Calculated properties

1. NiAuIn intermetallic (Imma, no. 74): r²SCAN magnetic moment 0.0 μ_B/atom